{"compound": "CaIrInSn", "space_group": "Cmc21", "method": "r2SCAN", "bulk modulus B0 [GPa]": 82}
{"compound": "Zn3(BO3)(PO4)", "space_group": "P-6, hexagonal", "method": "r2SCAN + SOC", "spin splitting of the valence band [meV]": 2, "CB spin splitting [meV]": 0.00}
{"compound": "SrAu6Al", "space_group": "R-3m, rhombohedral", "method": "r2SCAN", "bulk modulus B0 [GPa]": 92}
{"compound": "Pd2Bi", "space_group": "I4/mmm", "method": "r2SCAN", "mean ε2 over 800–2500 nm (interband only, no Drude term)": 19}
{"compound": "BaTi8O16", "space_group": "C2/c, monoclinic", "method": "r2SCAN+U", "bulk modulus B0 [GPa]": 134}
{"compound": "NaYP2O7", "space_group": "P21, monoclinic", "method": "r2SCAN", "b-axis hole mass mh,b [mₑ]": 2.2, "hole effective mass mh* at 15° from the (100) normal [mₑ]": 24, "m* of holes at 15° from the c-axis [mₑ]": 36}
{"compound": "Ba3Sn4", "space_group": "P42/mnm, tetragonal", "method": "r2SCAN", "average QTAIM atomic volume of Ba [Å^3]": 31.6, "average QTAIM atomic volume of Sn [Å^3]": 42.5}
{"compound": "ScZrTi", "space_group": "P-3m1, trigonal", "method": "r2SCAN", "mean atomic volume [Å³ per atom]": 22}
{"compound": "Fe3InSnS2", "space_group": "R-3m, rhombohedral", "method": "r2SCAN", "absorption cross section per particle volume (C_abs/V) for a small sphere immersed in water, 400 to 700 nm [μm²/μm³]": 16, "absorption cross section per particle volume (C_abs/V) for a small sphere immersed in water, 700 to 1350 nm [μm²/μm³]": 6.3}
{"compound": "Ba2Pd4In3Sn", "space_group": "P-4m2, tetragonal", "method": "r2SCAN", "ħω_p (intraband, unscreened) [eV]": 4.10, "lowest principal unscreened plasma frequency [eV]": 2.77, "energy of the lowest-lying plasmon [eV]": 10.30, "Q_LSP (−ε′/ε″) at 633 nm": 1.2, "total solar absorptance of an opaque surface [%]": 33, "luminous transmittance of a 10 nm thick film [%]": 45}
{"compound": "Nb4AgGaC2", "space_group": "P-6m2, hexagonal", "method": "r2SCAN", "mean atomic volume [Å³ per atom]": 15}
{"compound": "BaPd6In6", "space_group": "Immm, orthorhombic", "method": "r2SCAN", "EFG Vzz (Ba) [×10²¹ V/m²]": -4.63, "electric field gradient asymmetry η at the barium nucleus": 0.65, "absolute value of eQV_zz/h at the barium nucleus [MHz]": 26.4, "maximum barium nuclear quadrupole resonance (NQR) frequency [MHz]": 14.1}
{"compound": "Ba2TbTaO6", "space_group": "Fm-3m, cubic", "method": "r2SCAN shifted to the HSE06 gap", "optical absorption edge at 10 μm⁻¹ (direct transitions only) [eV]": 5.44, "optical absorption coefficient for vertical transitions at a wavelength of 589 nm [per μm]": 0.00, "limiting efficiency of a 0.5-micrometre-thick solar cell based on the direct absorption spectrum [%]": 0.0}
{"compound": "AgPdO2", "space_group": "Pmna, orthorhombic", "method": "r2SCAN", "net magnetization [Bohr magnetons per atom]": 0.0}
{"compound": "CoAuSe2", "space_group": "R-3m, rhombohedral", "method": "r2SCAN", "spectral reflectance R(λ) at 450 nm [%]": 37, "spectral reflectance R(λ) at 550 nm [%]": 46, "spectral reflectance R(λ) at 633 nm [%]": 45, "spectral reflectance R(λ) at 650 nm [%]": 45}
{"compound": "TiRhIr4", "space_group": "Cmmm, orthorhombic", "method": "r2SCAN", "spectral reflectance R(λ) at 450 nm [%]": 68, "spectral reflectance R(λ) at 550 nm [%]": 67, "spectral reflectance R(λ) at 633 nm [%]": 68, "spectral reflectance R(λ) at 650 nm [%]": 68}
{"compound": "Ca4Au3Al", "space_group": "Pmm2", "method": "r2SCAN", "n(Au 5d) per atom summed over filled states": 9.8, "EF-referenced center of mass of the occupied Au 5d partial DOS [eV]": -4.89, "n(Al 3p) per atom summed over filled states": 3.0, "EF-referenced center of mass of the occupied Al 3p partial DOS [eV]": -1.84}
{"compound": "La2MgCoSn", "space_group": "P4/mmm, tetragonal", "method": "r2SCAN", "absorption cross section per particle volume (C_abs/V) for a small sphere immersed in water, 400 to 700 nm [μm²/μm³]": 17, "absorption cross section per particle volume (C_abs/V) for a small sphere immersed in water, 700 to 1350 nm [μm²/μm³]": 6.1}
{"compound": "SrAl2O4", "space_group": "Ama2, orthorhombic", "method": "r2SCAN shifted to the HSE06 gap", "refractive index extrapolated to infinite wavelength": 1.63, "optical dielectric constant": 2.66, "n(589 nm)": 1.65, "birefringence Δn at long wavelengths": 0.008, "optical anisotropy Δn (589 nm)": 0.008, "Abbe number (νd)": 59, "expt.": "SrAl2O4 (P21): refractive index = 1.663 (at 589 nm, greatest principal value)"}
{"compound": "C10H24BrN2NaO5", "space_group": "C2, monoclinic", "method": "r2SCAN+rVV10", "in-plane effective electron mass m*e,∥ [mₑ]": 4.3, "density of states effective mass for electrons [mₑ]": 4.3, "Nc at 300 K [cm^-3]": 2.2e+20, "splitting between the lowest and second-lowest conduction bands [eV]": 0.13, "hole effective mass mh* [mₑ]": 25, "hole effective mass parallel to the layers [mₑ]": 18}
{"compound": "YRhPdAu", "space_group": "Pmmm, orthorhombic", "method": "r2SCAN", "bulk modulus B0 [GPa]": 147}
{"compound": "Pt2Ag4Au3", "space_group": "P-1", "method": "r2SCAN", "Pt 5d PDOS at EF (states/eV/Pt atom)": 0.38, "Ag 4d PDOS at EF (states/eV/Ag atom)": 0.055, "Au 5d PDOS at EF (states/eV/Au atom)": 0.094}
{"compound": "Y(OH)2Cl", "space_group": "P21/m, monoclinic", "method": "r2SCAN+rVV10", "computed band gap Eg [eV]": 5.2}
{"compound": "CsGeAsCl6", "space_group": "P312, trigonal", "method": "r2SCAN+rVV10 shifted to the HSE06 gap", "optical absorption edge at 1 μm⁻¹ (direct transitions only) [eV]": 4.00, "computed energy difference ΔE (absorption onset minus band gap) [eV]": 0.14, "optical absorption edge at 10 μm⁻¹ (direct transitions only) [eV]": 4.07, "optical absorption coefficient for vertical transitions at a wavelength of 589 nm [per μm]": 0.00, "limiting efficiency of a 0.5-micrometre-thick solar cell based on the direct absorption spectrum [%]": 0.0}